Computed values

SevenNet-0 (machine-learned potential) run on hexagonal HfAgGa (P6̄m2) finished: cell volume per atom = 18.3 Å3/atom
TM run on orthorhombic Ta₂AuZn (Cmm2) finished: enthalpy of formation = -0.07 eV per atom
GGA-PBEsol run on rhombohedral MgCdSeTe (R3m), on the lattice of MgZnSeTe finished: calculated direct gap E_g,dir = 1.112 eV
HSE run on trigonal KRhTe₂ (P3̄m1) finished: cell volume per atom = 28.0 Å3/atom
PBEsol+SOC run on Hf2Sn (I4/mmm) finished: DOS within ~0.2 eV of E_F = 0.546 states/eV per atom
GGA-PBEsol run on orthorhombic IrRu₃ (Imm2) finished: cell volume per atom = 13.5 Å3/atom
OFR2 run on rhombohedral BaPdZn₂ (R3̄m) finished: enthalpy of formation = -0.43 eV per atom
r²SCAN+SOC run on CdAlGaSe3Te (P1) finished: cell volume per atom = 27.9 Å3/atom
GGA-PBEsol run on rhombohedral Pd₃Mg (R3̄m) finished: cell volume per atom = 14.9 Å3/atom
GLLB-SC run on B3N2As (I-4m2), -3.6% uniaxial strain along [001], other dimensions held finished: calculated direct gap E_g,dir = 1.811 eV
GGA-PBEsol run on tetragonal Ag₂MnSnSe₄ (I4̄2m) (remark: without LO-TO splitting) finished: top zone-centre optical mode = 224 1/cm
AM05 run on cubic Ir₂Si (Fm3̄m) finished: cell volume per atom = 14.6 Å3/atom
GGA-PBEsol run on monoclinic Ba₃Mg₂As₄ (C2/m), at 6 GPa finished: lowest optical-branch frequency at the BZ center (negative for an imaginary mode) = 69.46 1/cm
DFT-LDA run on tetragonal LaLu₂Cu (P4mm) finished: cell volume per atom = 24.0 Å3/atom
DFT-LDA run on Sc2RuCo3 (R-3m) finished: calculated band gap E_g = 0.00 eV
WC run on orthorhombic InGaPSb (Pmm2), +3% biaxial strain in the (100) plane finished: cell volume per atom = 28.4 Å3/atom